Simulation summary

compound; system; method; remark; infrared band strength per cell, summed over the two in-plane axes [km/mol]
Q³ α-cristobalite SiO2(101) surface (4.9 SiOH nm⁻²); band of the antisymmetric Si-O stretch of O bonded to two Si (one mode per cell) at the reacting site before the step O-SiMe3* + AlMe3 → O-AlMe2* + SiMe4 (earlier: SiMe3(NMe2) binds at O-H and loses NMe2 as HNMe2), simulation cell of 1.6 nm²; PBEsol; "not checked against measurements; rough, from few k-points"; 12